Simulation summary

tetragonal Ga3AsSb2 (I-4m2, No. 119), +3% (001) biaxial strain by MACE-MPA-0 (machine-learned potential) → E(ε) − E(0) 9.880 meV per atom, mean in-plane stress σ∥ (positive = tensile) 1.858 GPa